First-principles data

| crystal | space group | functional | result |
|---|---|---|---|
| SrPdF<sub>6</sub> | Fm-3m | hybrid DFT (HSE06) | calculated smallest direct gap 4.550 eV; shear modulus (Hill average) 18.71 GPa; Young's modulus (Hill average) 49.99 GPa; elastic constant C11 129.3 GPa; elastic constant C12 11.50 GPa; elastic constant C44 6.43 GPa |
| MgAlGaSnAs<sub>4</sub> | I-4 | DFT (r2SCAN) | calculated smallest direct gap 1.226 eV |